Computed values

W4Mo3 (space group I4/mmm) by PET-MAD-S 1.6 (machine-learned potential) → bulk modulus B 216 GPa
InScSe2 (space group R3m, no. 160) by HSE06 hybrid DFT → computed smallest direct gap 1.829 eV
RhIrCr4Si2 (space group P-4m2, no. 115) by PET-OMat-S (machine-learned potential) → minimum optical phonon frequency ω_min at the Γ point (imaginary modes negative) 101.2 cm-1
Ti2ScBaO6 (space group P4/mmm, no. 123), on the lattice of BaLaTi2O6 by rSCAN → DOS within ~0.2 eV of EF 0.443 states/eV per atom